First-principles data

## baddeleyite-type hafnia, Au_i, charge +3, atom: Hf with 7 O at 2.01 to 2.28 Å and 1 Au at 2.64 Å, 2.6 Å from the defect
r2SCAN results
QTAIM atomic charge of Hf in the ground state: 2.59 e
Hf Bader charge variation ΔQ with respect to the perfect lattice: -0.06 e

## HfZrO4 (Pc), C on O's site, polar orthorhombic phase, Hf and Zr in alternate (001) planes, charge -2, on the O site with 2 Hf at 2.12 to 2.24 Å and 2 Zr at 2.15 to 2.26 Å
r2SCAN results
average Bader charge of 2 Hf atoms 2.1 Å from the defect center: 2.52 e
average Bader charge of 2 Zr atoms 2.1 Å from the defect center: 2.48 e
average Bader charge of 3 O atoms 2.6 Å from the defect center: -1.33 e
net Bader charge of one oxygen atom located 2.7 Å from the centre of the defect: -1.34 e
net Bader charge of one oxygen atom located 2.8 Å from the centre of the defect: -1.33 e
average Bader charge of 2 O atoms 2.9 Å from the defect center: -1.32 e

## single hafnium adatom on suspended monolayer HfSe2 (1T polytype) without defects, where it lands
r²SCAN+rVV10 results
q_Bader(Hf): 1.33 e
Hirshfeld moment on Hf: 0.31 Bohr magnetons
total magnetic moment: 2 Bohr magnetons
r_min(Hf–Se): 2.49 angstrom
nearest-neighbor Hf-Hf distance: 3.19 angstrom

## SiC (silicon carbide) (F-43m), Hf_Si at the (111) extrinsic stacking fault, charge 0
r2SCAN results
Q_Bader(Hf), site nearest the fault plane: 2.10 e
shortest interatomic distance from Hf at the site adjacent to the fault plane (closest site): 2.092 angstrom
Bader charge on Hf in the bulk-like region far from the fault: 2.07 e
nearest-neighbor distance of Hf far from the fault: 2.087 angstrom
ΔV_rel at a site remote from the fault plane: 10.2 Å^3

## α-cristobalite SiO2(101) with 4.9 single silanols per nm², Hf atom (in HHfI2S; bonded to S and 2 I, and to 2 O of the surface) of the adsorbed product of the step O-HfI3* + H2S → O-HfI2(SH)* + HI (earlier: HfI4 binds at O-H and loses I as HI), coverage 0.61 per nm²
r²SCAN on r²SCAN+rVV10 geometries results
remark: the product may have lower forms
Q_Bader of Hf (ground state): 2.27 e
Hf Bader charge (core-hole state, incl. hole charge): 2.16 e
number of electrons gained by the adsorbate on core-hole formation from Bader analysis, which overestimates the charge transfer: 0.27

## TiN(001)/a-HfO2/TiN(001) stack with 5.2 extra O atoms per nm², Hf atom (bonded to 7 O at 2.04 to 2.35 Å; 2.8 Å from the defect's centre; 3.5 Å into the amorphous HfO2 from the electrode's outer plane) at H on O's site (2.6 Å into the amorphous HfO2 from the electrode's outer plane) in a stack
r2SCAN results
remark: one small model of the interface; the stack has a lower, rebuilt form; atoms move off their sites
topological (Bader) charge of Hf in the ground state: 2.72 e
on-site electron population difference, core-hole state minus ground state, in bands within ~1 eV of EF: 0.38

## β-Si3N4(0001) surface with 6.0 OH and 6.0 NH groups per nm², Hf atom (bonded to 4 Cl, and to O of the surface) of intact adsorbed HfCl4, coverage 0.67 per nm²
r²SCAN on r²SCAN+rVV10 geometries results
remark: the surface is metastable, as it has a lower form; a bond of the surface opens
Q_Bader of Hf (ground state): 2.44 e
Hf Bader charge (core-hole state, incl. hole charge): 2.47 e
number of electrons gained by the adsorbate on core-hole formation from Bader analysis, which overestimates the charge transfer: 0.25

## H-terminated Si(110) (one H per top-layer Si atom), Hf atom (in Cl3Hf; bonded to 3 Cl, and to Si of the surface) of the adsorbed product of the step Si-H* + HfCl4 → Si-HfCl3* + HCl, coverage 0.80 per nm²
r²SCAN on r²SCAN+rVV10 geometries results
remark: the product may have lower forms; less sure, as electrons probably drifted into a level that the hole pulls down
Hf Bader charge (core-hole state, incl. hole charge): 1.85 e
number of electrons gained by the adsorbate on core-hole formation from Bader analysis, which overestimates the charge transfer: 0.74